Relaxed structures from a DFT study of Cu(Me-amd) adsorbed on Al/Cu-terminated η2-CuAl(001) (axes b < c < a)

They can include metastable forms and reference structures, such as a clean host or a free molecule. Learned potentials proposed many of the starting structures, and made any amorphous part.

A slab (Al60C4Cu56H9N2), relaxed in rev-vdW-DF2 with the first 80 atoms held:
131
Lattice="11.861 0 0 -5.7262 10.3872 0 0 0 30" pbc="T T F"
Al 3.222 1.439 6
Cu 5.719 1.651 6.026
Al -0.295 3.516 6
Cu 2.202 3.728 6.026
Al 8.048 5.594 6
Cu -1.315 5.806 6.026
Al 4.531 7.671 6
Cu 7.028 7.883 6.026
Al 1.013 9.749 6
Cu 3.511 9.961 6.026
Al 8.217 1.863 6.053
Al 4.699 3.94 6.053
Al 1.182 6.018 6.053
Al -2.335 8.095 6.053
Al 6.008 10.173 6.053
Cu 1.074 1.818 7.314
Cu 9.417 3.895 7.314
Cu 5.9 5.973 7.314
Cu 2.382 8.05 7.314
Cu -1.135 10.128 7.314
Cu 10.333 1.429 7.399
Cu 6.815 3.507 7.399
Cu 3.298 5.584 7.399
Cu -0.219 7.662 7.399
Cu -3.737 9.739 7.399
Al 5.745 1.694 8.638
Al 2.228 3.772 8.638
Al -1.29 5.849 8.638
Al 7.054 7.926 8.638
Al 3.536 10.004 8.638
Al 2.954 0.985 8.86
Al -0.563 3.063 8.86
Al 7.78 5.14 8.86
Al 4.263 7.217 8.86
Al 0.745 9.295 8.86
Al 0.163 0.276 9.083
Al 8.507 2.353 9.083
Al 4.989 4.431 9.083
Al 1.472 6.508 9.083
Al -2.046 8.586 9.083
Cu 7.436 0.541 10.321
Cu 3.919 2.618 10.321
Cu 0.401 4.696 10.321
Cu -3.116 6.773 10.321
Cu 5.227 8.851 10.321
Cu 4.834 0.152 10.406
Cu 1.317 2.229 10.406
Cu -2.201 4.307 10.406
Cu 6.143 6.384 10.406
Cu 2.625 8.462 10.406
Al 9.552 0.107 11.668
Cu 0.189 0.319 11.694
Al 2.686 0.531 11.72
Al 6.035 2.185 11.668
Cu 8.532 2.397 11.694
Al -0.832 2.608 11.72
Al 2.517 4.262 11.668
Cu 5.015 4.474 11.694
Al 7.512 4.686 11.72
Al -1 6.34 11.668
Cu 1.497 6.551 11.694
Al 3.995 6.763 11.72
Al -4.518 8.417 11.668
Cu -2.02 8.629 11.694
Al 0.477 8.841 11.72
Cu 7.404 0.486 12.982
Cu 3.886 2.564 12.982
Cu 0.369 4.641 12.982
Cu -3.148 6.718 12.982
Cu 5.195 8.796 12.982
Cu 4.802 0.097 13.067
Cu 1.284 2.175 13.067
Cu -2.233 4.252 13.067
Cu 6.111 6.33 13.067
Cu 2.593 8.407 13.067
Al 0.214 0.362 14.305
Al 8.557 2.44 14.305
Al 5.04 4.517 14.305
Al 1.523 6.595 14.305
Al -1.995 8.672 14.305
Al 5.785 1.762 14.546
Al 2.27 3.839 14.508
Al 7.091 7.997 14.54
Al 3.566 10.075 14.534
Al -1.253 5.867 14.568
Al -0.513 3.088 14.737
Al 4.267 7.261 14.734
Al 0.774 9.353 14.741
Al 2.979 1.022 14.761
Al 7.782 5.206 14.785
Cu -0.32 7.548 16.025
Cu 10.242 1.308 16.075
Cu 6.752 3.377 16.104
Cu 3.201 5.427 16.056
Cu -2.841 7.154 16.058
Cu 5.462 9.296 16.147
Cu -3.78 9.558 16.132
Cu 7.7 1.001 16.187
Cu 4.186 3.032 16.18
Cu 0.637 5.139 16.162
Al 0.581 0.986 17.104
Al 8.973 3.141 17.149
Al 5.394 5.135 17.117
Al 1.868 7.236 17.063
Cu -0.472 3.25 17.238
Al 1.994 3.354 17.246
Cu 4.292 7.359 17.233
Cu 0.852 9.451 17.232
Cu 3.054 1.089 17.265
Al 5.492 1.244 17.292
Cu 7.893 5.313 17.349
Al 6.699 7.531 17.289
Al 3.308 9.626 17.313
Al -1.619 9.14 17.444
Al -1.384 5.622 17.625
Cu -3.198 7.309 18.53
N -0.643 6.325 19.373
N -1.76 8.384 19.409
H 0.111 4.395 19.666
H 1.342 5.656 19.857
C -0.796 7.534 19.897
H -3.082 9.94 19.876
C 0.283 5.409 20.053
C -2.177 9.488 20.303
H -1.416 10.284 20.372
H 1.085 7.573 20.942
C 0.076 7.994 21.032
H 0.159 9.086 21.04
H 0.113 5.402 21.14
H -2.414 9.116 21.312
H -0.334 7.677 22.006

A slab (Al60C4Cu56H9N2), relaxed in rev-vdW-DF2 with the first 80 atoms held:
131
Lattice="11.861 0 0 -5.7262 10.3872 0 0 0 30" pbc="T T F"
Al 3.222 1.439 6
Cu 5.719 1.651 6.026
Al -0.295 3.516 6
Cu 2.202 3.728 6.026
Al 8.048 5.594 6
Cu -1.315 5.806 6.026
Al 4.531 7.671 6
Cu 7.028 7.883 6.026
Al 1.013 9.749 6
Cu 3.511 9.961 6.026
Al 8.217 1.863 6.053
Al 4.699 3.94 6.053
Al 1.182 6.018 6.053
Al -2.335 8.095 6.053
Al 6.008 10.173 6.053
Cu 1.074 1.818 7.314
Cu 9.417 3.895 7.314
Cu 5.9 5.973 7.314
Cu 2.382 8.05 7.314
Cu -1.135 10.128 7.314
Cu 10.333 1.429 7.399
Cu 6.815 3.507 7.399
Cu 3.298 5.584 7.399
Cu -0.219 7.662 7.399
Cu -3.737 9.739 7.399
Al 5.745 1.694 8.638
Al 2.228 3.772 8.638
Al -1.29 5.849 8.638
Al 7.054 7.926 8.638
Al 3.536 10.004 8.638
Al 2.954 0.985 8.86
Al -0.563 3.063 8.86
Al 7.78 5.14 8.86
Al 4.263 7.217 8.86
Al 0.745 9.295 8.86
Al 0.163 0.276 9.083
Al 8.507 2.353 9.083
Al 4.989 4.431 9.083
Al 1.472 6.508 9.083
Al -2.046 8.586 9.083
Cu 7.436 0.541 10.321
Cu 3.919 2.618 10.321
Cu 0.401 4.696 10.321
Cu -3.116 6.773 10.321
Cu 5.227 8.851 10.321
Cu 4.834 0.152 10.406
Cu 1.317 2.229 10.406
Cu -2.201 4.307 10.406
Cu 6.143 6.384 10.406
Cu 2.625 8.462 10.406
Al 9.552 0.107 11.668
Cu 0.189 0.319 11.694
Al 2.686 0.531 11.72
Al 6.035 2.185 11.668
Cu 8.532 2.397 11.694
Al -0.832 2.608 11.72
Al 2.517 4.262 11.668
Cu 5.015 4.474 11.694
Al 7.512 4.686 11.72
Al -1 6.34 11.668
Cu 1.497 6.551 11.694
Al 3.995 6.763 11.72
Al -4.518 8.417 11.668
Cu -2.02 8.629 11.694
Al 0.477 8.841 11.72
Cu 7.404 0.486 12.982
Cu 3.886 2.564 12.982
Cu 0.369 4.641 12.982
Cu -3.148 6.718 12.982
Cu 5.195 8.796 12.982
Cu 4.802 0.097 13.067
Cu 1.284 2.175 13.067
Cu -2.233 4.252 13.067
Cu 6.111 6.33 13.067
Cu 2.593 8.407 13.067
Al 0.214 0.362 14.305
Al 8.557 2.44 14.305
Al 5.04 4.517 14.305
Al 1.523 6.595 14.305
Al -1.995 8.672 14.305
Al 5.8 1.756 14.52
Al 2.256 3.85 14.52
Al -1.268 5.948 14.527
Al 3.613 10.071 14.527
Al 7.048 7.918 14.648
Al 3.013 1.086 14.744
Al -0.533 3.114 14.752
Al 7.842 5.185 14.758
Al 4.272 7.294 14.759
Al 0.776 9.347 14.752
Cu -3.776 9.672 15.897
Cu 10.283 1.277 16.069
Cu 6.745 3.357 16.058
Cu 3.202 5.449 16.058
Cu -0.327 7.544 16.069
Cu 7.726 0.969 16.165
Cu 4.185 3.068 16.172
Cu 0.637 5.155 16.165
Cu -2.959 7.318 16.39
Cu 5.63 9.251 16.394
Al 5.435 5.185 17.042
Al 8.943 3.062 17.114
Al 1.883 7.232 17.115
Al 0.598 1.026 17.175
Cu 7.872 5.273 17.24
Cu 4.336 7.361 17.241
Al -1.597 9.328 17.171
Cu 3.076 1.19 17.286
Al 5.551 1.327 17.307
Cu -0.471 3.245 17.258
Al 2 3.423 17.306
Al -1.542 5.491 17.297
Cu 0.861 9.464 17.258
Al 3.346 9.609 17.297
Al 6.75 7.412 17.96
Cu -3.85 9.544 18.27
H 5.606 5.525 19.74
N 6.699 7.302 19.899
N -3.984 9.27 20.152
H 2.803 0.67 20.337
C 6.025 6.168 20.526
C 7.265 8.227 20.697
C -3.361 10.292 20.991
H 6.716 5.546 21.121
H 5.186 6.482 21.17
H 1.636 0.408 21.649
H -2.546 9.882 21.613
C 7.185 8.048 22.191
H 7.629 7.085 22.486
H 6.134 8.027 22.518
H -4.164 8.844 22.735
